Calculations on Ru2GeSi in P4/mmm with r2SCAN yield a formation energy from the elements of -0.41 eV/atom.